DFT results

| compound | space group | functional | remark | E_form [eV atom⁻¹] |
|---|---|---|---|---|
| orthorhombic Ga2Ni3Y | Cmmm, no. 65 | DFT-LDA | doubtful: it includes the strain energy of another functional's geometry | -0.58 |
| monoclinic BiSbSe6Y2 | Pm, no. 6 | WC | doubtful: it includes the strain energy of another functional's geometry | -1.07 |